Simulation summary

- Ta₅Mo₂ intermetallic, (0001)-oriented slab, film thickness ~13 Å, {111}-oriented with respect to the parent cubic axes, V in place of the outermost Ta: vdW-DF-C09 electron work function 3.3 eV
- sodium thallium oxide NaTlO in #59, Mn(Tl) defect, 1-in-8 replacement: TASK calculated largest spacing between adjacent energy levels near the Fermi level 0.332 eV, calculated HOMO-LUMO energy gap ΔEHL 0.000 eV
- MgCdI4 in R-3m, Al substituting for Cd, 1 in 4: PBEsol+D3 (remark: doubtful: the moment doesn't fit the electron count, so bands are partly filled on this k-mesh) calculated largest spacing between adjacent energy levels near the Fermi level 1.535 eV, calculated HOMO-LUMO energy gap ΔEHL 0.000 eV
- Ti₂MoPd intermetallic in #225: PET-MAD-S 1.6 (machine-learned potential) atomic volume 15 Å³ per atom
- RuIr₂NiAl₄ intermetallic in #99, (110) facet, 4.2 Å slab: SOGGA (remark: doubtful: it includes the strain energy of another functional's geometry) surface energy σ 2.6 J m-2
- Ru₂Co₅ intermetallic in #166, (10-11) facet, 11.0 Å slab: r2SCAN+rVV10 density of states within about 0.2 eV of the Fermi energy 0.933 states/eV per atom, spin polarization near EF -38.65 %, largest atomic spin magnetic moment 2.128 Bohr magnetons
- ErSCl in #59, freestanding sheet, number of layers: 2: rVV10 (remark: doubtful: the run may have ended in a false, metastable or unconverged electronic or spin state) largest atomic spin magnetic moment 2.816 Bohr magnetons
- ScF3 in Pm-3m, Pb substituting for Sc, 1 in 8: B1WC calculated largest spacing between adjacent energy levels near the Fermi level 3.463 eV, calculated HOMO-LUMO energy gap ΔEHL 0.965 eV, M_tot per cell 0.999 Bohr magnetons, largest atomic spin magnetic moment 0.406 Bohr magnetons